## β-Ga2O3 (space group C2/m), pair made of fluorine incorporated on the oxygen sublattice and carbon incorporated on the oxygen sublattice, charge-state-specific ground-state geometry
r2SCAN meta-GGA results
remark: not checked against measurements
ΔV_rel (q = +1, EF = EV): 7.2 Å3
Ω_rel for q = +1 with EF at the conduction-band minimum: 14.4 Å3
dE_f/dε_∥ ((001) biaxial strain, tension positive, charge state +1, EF = E_VBM): -268 meV/%
∂E_form/∂ε for [100] uniaxial loading with free lateral relaxation, tensile strain positive, charge +1, Fermi energy at the VBM: -87 meV/%

## Ge(100)-(2×1), with one H on each dimer atom, C atom (in C9H24HfN3; bonded to 3 H and N; one of 3 alike) of the adsorbed product of the step Ge-H* + Hf(NEtMe)4 → Ge-Hf(NEtMe)3* + HNEtMe, coverage 0.78 per nm²
r2SCAN ΔSCF on r2SCAN+rVV10 geometries results
remark: its lab check passed, but had no case like this; the product may have lower forms
C 1s XPS binding energy referred to the vacuum level of the surface before adsorption and calibrated to a single measured peak: 290.15 eV

## WBr2(ads) → WBr(ads) + Br(ads) on the W(110) surface
rev-vdW-DF2 results
breaking W-Br bond distance at the TS: 2.93 Å
TS imaginary mode frequency with a frozen slab (absolute value): 45 1/cm
Bader charge on the adsorbate in the transition state (net): -0.76 e
zero-point energy correction to the forward activation energy: -0.01 eV

## CH2CO(ads) → CH2(ads) + CO(ads) on Mo(111)
rev-vdW-DF2 results
remark: this method missed its lab check
Ea from the adsorbed reactant: 0.54 eV
Ea,app (from the gas-phase reactant): -2.13 eV

## amorphous InGaZnO4, Ga atom (bonded to 4 O; 3.55 Å from the defect) at an O vacancy holding one H (charge +1; as H on metal; the missing O was bonded to 1 Ga and 3 Zn; nearest metals Zn at 1.8 Å, Zn at 1.9 Å, Zn at 2.6 Å, Ga at 3.0 Å and In at 3.4 Å)
r2SCAN meta-GGA results
remark: such values missed their lab check; a learned potential made the glass
⁷¹Ga QCC (C_Q): 18.9 MHz
η (EFG): 0.82

## amorphous SiO2 (low density), one H2 molecule, lowest-energy interstitial site of one cell, centre 3.11 Å from the nearest pristine host atom, shortest contact with the host H···O 2.87 Å, static configuration
r2SCAN+rVV10 results
remark: the glass is a bond-switching model
molecular Bader charge: 0.00 e
internuclear distance of the molecule's bond: 0.746 Å
max. glass-atom displacement: 0.03 Å
glass strain energy: 0.00 eV

## Si_Ta in Al3Ta(110) (Al-terminated, site depth 1.3 Å), structural relaxation displaces silicon from the site
r2SCAN+rVV10 on rescaled rev-vdW-DF2 geometries results
remark: the same calculation in rev-vdW-DF2 missed its lab check on pure metals
formation energy of substitutional Si on the Ta site (referenced to the elemental solids): 2.49 eV
E_seg (vs. equivalent site 4.0 Å deep, negative when this site is preferred): -0.28 eV

## subsurface interstitial H under the Cu(110) surface, 1.8 H atoms/nm², most stable site 2.15 to 4.3 Å deep
r2SCAN+rVV10 on rescaled rev-vdW-DF2 geometries results
remark: the same calculation in rev-vdW-DF2 missed its lab check on pure metals
E_abs(H) vs. ½ H2(g) (exothermic if < 0): 0.45 eV
energy relative to the adsorbed state H*: 0.67 eV

## CrB-type SrGe, at the r2SCAN equilibrium geometry, lattice constants ordered c < a < b
DFT (PBEsol) results
G/A (ballistic) across (111): 0.255 ×10¹⁵ S/m²

## amorphous Si3N4 with 4.3 NH2 and 4.3 NH per nm², reaction [C2H3O2]* + RuCpEt(CO)2 → [C2H3O2]Ru(C5H5)Et(CO)* + CO (RuCpEt(CO)2 = dicarbonyl(cyclopentadienyl)(ethyl)ruthenium) at a full inhibitor layer of acetic acid (bound by AcOH + NH2* → C2H3O2* + NH3; 4.3 per nm²), less one molecule per cell,, 1.16 nm² cell
ωB97M-V//r2SCAN+rVV10 results
remark: not checked against measurements; an unconfirmed saddle; its edge-sharing tetrahedra may be unusually reactive; one patch of a glass that a learned potential made; the slab has a lower form
ETS relative to the separated reactants: 1.76 eV
activation energy from the adsorbed state: 2.70 eV

## the gas-phase dissociative electron attachment e⁻ + ReO3Me → ReO3 + CH3⁻
CCSD(T)//ωB97X-D3(BJ) results
remark: not checked against measurements
0 K thermochemical threshold energy: 3.37 eV

## reaction Si(GeH3)(OH)2-H + F⁻ (Si-H cleavage, aqueous, SiGe cluster model), 1 M etchant, 3 more waters treated explicitly, associative channel
LC-ωPBE-D3(BJ)/SMD//B3LYP-D4 results
remark: this method missed its lab check
relative free energy of the product complex (PC) at 25 °C, with the sum of the isolated reactants set to zero: -52.7 kJ/mol

## baddeleyite-type HfO2, rhodium incorporated on the hafnium sublattice
HSE06 hybrid DFT results
remark: less sure for a partly filled d or f shell; the host's gap may be too narrow
(1+/0) donor level above the valence band: 0.87 eV
(1+/0) donor level below the conduction band: 4.81 eV
(0/1-) acceptor level above the valence band: 1.78 eV
(0/1-) acceptor level below the conduction band: 3.90 eV

## clean (100)-oriented TiN surface, S atom (bonded to H and C, and to Ti of the surface) of intact adsorbed BuSH, surface concentration Γ = 0.86 nm⁻²
RPBE ΔSCF on r2SCAN+rVV10 geometries results
remark: its lab check passed, but had no case like this
S 2p3/2 core-level binding energy relative to EF (calibrated against one experimental peak): 164.28 eV

## decomposition CH3CH2CH2* → CH3CHCH2* + H* over MnP-structured RhSi (011), Si termination, axes b < a < c
r2SCAN+rVV10//rev-vdW-DF2 results
remark: the same calculation in rev-vdW-DF2 missed its lab check
Ea from the adsorbed reactant: 1.31 eV

## amorphous In-Ga-Zn oxide (In:Ga:Zn = 2:2:1), O atom (bonded to 1 In and 2 Ga; 2.80 Å from the defect) at interstitial H (charge +1; as a hydroxyl; nearest metals Ga at 2.5 Å, Ga at 2.5 Å, In at 2.6 Å, Ga at 2.7 Å and In at 3.1 Å)
HSE06 on r2SCAN geometries results
remark: such values missed their lab check; a learned potential made the glass
¹⁷O NMR quadrupolar coupling parameter C_Q: 5.31 MHz

## CH3F(ads) → CH3(ads) + F(ads) on the Ir(211) surface
harmonic transition-state theory on optB88-vdW//rev-vdW-DF2 results
remark: the same calculation in rev-vdW-DF2 missed its lab check on barriers
log10 of the rate constant of the forward reaction in s⁻¹ at 200 °C: 0.9
log10 of the rate constant of the forward reaction in s⁻¹ at 300 °C: 2.8
log10 of the rate constant of the forward reaction in s⁻¹ at 400 °C: 4.2
common logarithm of the rate constant of the back reaction in s⁻¹ per site, at 300 °C and unit coverages: -8.0
log10 of the reaction probability per gas-surface collision at 300 °C: -8.6

## wurtzite Al0.75Sc0.25N alloyed with Ga at 50% of the cation sites, cell and ions relaxed to zero stress, single Ga24Sc12Al12N48 SQS cell
DFT (PBEsol) results
longitudinal acoustic velocity along c (open circuit): 7.67 km/s

## AlN, nickel incorporated on the aluminum sublattice, spin magnetic moments of 3 and 2 μB in charge states 0 and -1, respectively
HISS results
remark: such values missed their lab check
vertical PL energy, conduction band electron captured by the defect at q = 0: 3.52 eV
vertical optical transition energy for electron ionization at q = -1: 5.01 eV
vertical optical emission energy, defect to valence band, charge -1 before capture: 1.61 eV
Franck-Condon photoionization energy for hole release from charge 0: 3.10 eV

## reaction Mo((CH3)3CN)2(NH2)* → Mo((CH3)3CN)2(NH)* + H* on Mo/N-terminated β-Mo2N(001)
r2SCAN+rVV10//rev-vdW-DF2 results
remark: the same calculation in rev-vdW-DF2 missed its lab check; the program warned about an electronic state
Ea from the adsorbed reactant: 1.22 eV

## P2O5-SiO2 glass with an atomic ratio Si:P of 8:1 (model composition Si32P4O74), reaction P-O + HCl → P-Cl + H-O of one molecule with one P-O bond, at a representative 1.56 Å P–O bond, attacked P coordinated by 4 O, leaving O by 1 P and 1 Si, P–O–Si angle 144°
PBE0-D3(BJ) on r2SCAN+rVV10 geometries results
remark: the same calculation in r2SCAN+rVV10 missed its lab check on reaction energies; the glass is a bond-switching model
reaction energy ΔE referenced to the isolated molecule and the bare glass, negative if favorable: 0.60 eV

## isolated neutral P–Pb atom pair, head-on approach along the lowest potential curve found, at the stated c.m. energy
scalar-relativistic CCSD(T) results
remark: not checked against measurements; lacks spin-orbit coupling, which matters here
distance of closest approach at 1 eV: 1.863 Å
distance of closest approach at 3 eV: 1.776 Å
distance of closest approach at 10 eV: 1.602 Å
distance of closest approach at 30 eV: 1.375 Å
distance of closest approach at 100 eV: 1.089 Å

## aqueous-phase oxidation of GeH2(OH)-SnH3 (a model cluster for GeSn) with H2O2 at the Ge-Sn bond, oxidation in a single elementary step, 1 molar etchant, 3 more waters included explicitly
PBE0-D3(BJ)/SMD//B3LYP-D4 results
remark: this method missed its lab check; the change with temperature is unreliable; B3LYP-D4 and ωB97M-V disagree, so the saddle may be misplaced
log10(k_Eyring/s⁻¹) per bond at 80 °C with 1 mol/L etchant: -7.4

## B4C (space group Cm), nitrogen at an interstitial site
HSE06 hybrid DFT results
remark: a lower state may be missing; this method missed its lab check
max. stable charge state q: 0.00 e
lowest stable defect charge state: -1 e

## bare Ag(111) substrate, ordered monolayer of the phosphonic acid C12H27O3P (R-PO(OH)2 → RPO3H* + ½ H2, R = dodecyl), coverage 3.47 molecules nm⁻², 1 per surface cell
r2SCAN+rVV10 on rev-vdW-DF2 geometries results
remark: not checked against measurements
reaction energy per molecule relative to the uncoated surface and gas-phase molecules (negative = favorable): -2.27 eV
Φ_bare: 4.57 eV

## In-Ga-O in the amorphous phase (In:Ga at. ratio 3:1), In atom (bonded to 6 O; to 5 O without the defect; 3.70 Å from the defect) at an O vacancy holding one H (charge +1; as H on metal; the missing O was bonded to 3 In and 1 Ga; nearest metals In at 2.1 Å, In at 2.4 Å, In at 2.5 Å, Ga at 3.2 Å and Ga at 3.4 Å)
r2SCAN meta-GGA results
remark: such values missed their lab check, which had only other elements; a learned potential made the glass; includes a lasting rearrangement of the glass
nuclear quadrupole interaction constant C_Q(¹¹⁵In): 236 MHz
η (EFG): 0.81

## gas-phase reaction Si(OtBu)4 → Si(OH)(OtBu)3 + Me2C=CH2
r2SCAN-D4//PBE0-D3(BJ) results
remark: not checked against measurements
single-step barrier height in enthalpy at 298 K: 208.9 kJ/mol

## a-In–Ga–Zn–O with cation ratio In:Ga:Zn = 5:1:3, H atom (neighbours Zn at 1.63 Å (which has 3 O), Zn at 1.66 Å (3 O); nearest O at 2.49 and 2.58 Å) at interstitial H (charge -1; as H on metal; nearest metals Zn at 1.6 Å, Zn at 1.7 Å, Zn at 2.9 Å, In at 2.9 Å and Ga at 3.0 Å)
r2SCAN meta-GGA results
remark: such values missed their lab check, which had only other elements; a learned potential made the glass; usually not the lowest form at this charge
electric quadrupole coupling constant C_Q of the ²H nucleus: 0.090 MHz
η (EFG): 0.11

## CH3C(O)C(CH)CH2* + O* → CH2C(CH)C(CH2)O* + OH* step on the (10-11) surface of Ru
harmonic transition-state theory on optB88-vdW//rev-vdW-DF2 results
remark: the same calculation in rev-vdW-DF2 missed its lab check on barriers; the barrier may be too low, as DFT didn't follow the whole path
log10 of the forward rate coefficient in s⁻¹ per surface site at 200 °C, for unit coverages of the reactants: 0.5
log10 of the forward rate coefficient in s⁻¹ per surface site at 300 °C, for unit coverages of the reactants: 2.6
log10 of the forward rate coefficient in s⁻¹ per surface site at 400 °C, for unit coverages of the reactants: 4.2
common logarithm of the rate constant of the back reaction in s⁻¹ per site, at 300 °C and unit coverages: 6.1

## rhombohedral LaAlO3, copper incorporated on the aluminum sublattice, charge-state-specific ground-state geometry
HSE06 hybrid DFT results
remark: rough, as the host's stress is far from linear; the supercell may bias an open shell's anisotropy; not checked against measurements
Fermi level above EV at which the stable charge state changes between 0 and -1, for a hydrostatic volume change of -1.5%: 2.051 eV
Fermi level above EV at which the stable charge state changes between 0 and -1, for a hydrostatic volume change of +1.5%: 1.863 eV
(0/-1) charge transition level above the VBM at +2% biaxial strain in the (001) plane: 1.665 eV
(0/-1) charge transition level above the VBM at -1% strain under uniaxial stress along [100], most favorable defect orientation: 1.871 eV
(0/-1) charge transition level above the VBM at +1% strain under uniaxial stress along [100], most favorable defect orientation: 1.873 eV

## wurtzite Al0.75Sc0.25N with Y on 8.33% of the cation sites, (0001) film at +3% biaxial strain, one quasi-random Al32Sc12Y4N48 cell, uniform polarization reversal through the layered hexagonal structure
r2SCAN+rVV10 results
Ps = ΔP/2 along the c axis: 87.9 μC/cm²
average anion displacement during polarization switching, measured against the cations: 0.843 Å
path-averaged Z* per anion: -3.12 e

## the aqueous conversion of [Ti(C6H5O2)(OH)(H2O)4]²⁺ (octahedral, singlet, ligand bound by 1 phenolic O, protonated at phenolic O) to [TiO(C6H6O2)(H2O)4]²⁺ (octahedral, singlet, ligand bound by 1 phenolic OH, protonated at coordinated phenolic O and phenolic O), balanced by liquid water; ligand, in any protonation state: catecholate
ωB97M-V/SMD//B3LYP-D4 with no outer waters results
remark: not checked against measurements
standard Gibbs energy change (ΔG°, 25 °C): 10.8 kJ/mol